Simulation summary

Sn2Pb3Si3 in R3m, #160 (-2% (0001) biaxial strain) was studied in DFT-PBE, where its volume per atom equals 31.5 Å^3/atom.
Within r²SCAN+D3(BJ), Al2AsSb in P-4m2, #115 is found to have an incompressibility of 67 GPa.